Computed values

DFT-r2SCAN run on interstitial O at the 52.2° Σ75 asymmetric GB in bcc Mo with (3 -4 0)/(2 -11 10) planes, MLFF-screened site, rank 3 out of 142 counting from the most stable, areal solute concentration 0.67 atoms/nm² finished: shortest oxygen-molybdenum distance = 2.00 Å, Bader partial charge on the O solute = -1.21 e, atomic volume of the O solute (Voronoi) = 12.9 Å^3